DFT results

Sr₂RuBiO₆ (space group P4/mmm, no. 123) by GGA-PBE (remark: doubtful) → atomic volume 15.1 Å³/atom
CdMnTi₂O₆ (space group R-3, no. 148), R-3 atomic arrangement with 0% mixed pairs by RPBE (remark: not the ground state) → atomic volume 12.0 Å³/atom
CuAl2B6 (space group C2/m) by MACE-MPA-0 (machine-learned potential) → atomic volume 8.3 Å³/atom
MoCo₃GeSi₃ (space group R3, no. 146) by PET-OMat-S (machine-learned potential) → atomic volume 12.5 Å³/atom